DFT results

1. a-Si2N2O with mixed termination (1.7 NH2 + 3.4 OH + 3.4 NH per nm²), reaction BuSH → SBu* + H* (by S-H scission, opening one of the surface's Si-N bonds; BuSH = butanethiol), supercell area 1.18 nm², p_gas = 10 Pa: transition-state theory on ωB97M-V//r2SCAN+rVV10 (remark: r2SCAN+rVV10 missed its lab check on sticking probabilities; its edge-sharing tetrahedra may be unusually reactive; one patch of a glass that a learned potential made; the product can fall back, so it assumes a further step that takes 1 s; the slab has a lower form; with estimated vibrations) log10 of the net rate per site in s⁻¹, ignoring competing reactions (150 °C) -13.6, log10 of the net rate per site in s⁻¹, ignoring competing reactions (250 °C) -11.3, log10 of the net rate per site in s⁻¹, ignoring competing reactions (350 °C) -9.7, log10 of the net rate per site in s⁻¹, ignoring competing reactions (450 °C) -9.6